Computed values

AlGa12Mg3 (space group P4/mmm, no. 123); r²SCAN; 450 nm reflectance 89 %; 550 nm reflectance 90 %; 633 nm reflectance 90 %; 650 nm reflectance 90 %
CeSe2I2 (space group C2/m, no. 12); r²SCAN+rVV10; mean Bader basin volume V_Bader of Ce 19.5 Å^3; mean Bader basin volume V_Bader of Se 33.2 Å^3; mean Bader basin volume V_Bader of I 46.0 Å^3
Al2InAu7 (space group I4/mmm, no. 139); r²SCAN; real part of the dielectric function at 633 nm -20; ε″(633 nm) 12
C12H15ClN2O5 (space group P-1); r²SCAN+rVV10; 2p orbital population per C atom (occupied states) 2.7; centroid of the occupied C 2p PDOS (E_VBM = 0) -5.28 eV; 1s orbital population per H atom (occupied states) 0.5; centroid of the occupied H 1s PDOS (E_VBM = 0) -6.90 eV; 2p orbital population per O atom (occupied states) 4.9; centroid of the occupied O 2p PDOS (E_VBM = 0) -3.98 eV